When a gallium vacancy defect in α-GaN (charge -1, spin 1, about Cs symmetry, nucleus: Ga with 4 N at 1.92 to 1.95 Å, 1.93 Å from the atom with the most spin, mean of 2 alike) is calculated with r2SCAN on HSE06 geometries (remark: the isotropic part lacks core polarization; in a test radical the isotropic part was over 25% off the all-electron value), the isotropic ⁶⁹Ga hyperfine coupling a is -49.7 MHz and the axial ⁶⁹Ga hyperfine coupling b (A∥ = a + 2b) is 1.54 MHz. We ran HSE06 hybrid DFT on gallium-site magnesium complexed with hydrogen in an interstitial position in beta-Ga₂O₃ (charge +1, spin 1/2, on the Ga site with 6 O at a mean 2.00 Å, about C1 symmetry, nucleus: Ga with 4 O at 1.80 to 1.92 Å, 1.92 Å from the atom with the most spin) (remark: the isotropic part lacks core polarization) and found that its isotropic ⁶⁹Ga hyperfine coupling a is -76.2 MHz and its axial ⁶⁹Ga hyperfine coupling b (A∥ = a + 2b) is 2.18 MHz. When Si on Ga's site next to a vacancy of Zn in InGaZnO4 (P2/m) (Ga and Zn ordered in rows, charge 0, spin 1/2, about C1 symmetry, nucleus: Ga with 4 O at 1.83 to 1.88 Å, 2.45 Å from the atom with the most spin) is calculated with HSE06 hybrid DFT (remark: this charge is never the stable one; the isotropic part lacks core polarization), the isotropic ⁶⁹Ga hyperfine coupling a is -51.2 MHz and the axial ⁶⁹Ga hyperfine coupling b (A∥ = a + 2b) is 0.94 MHz.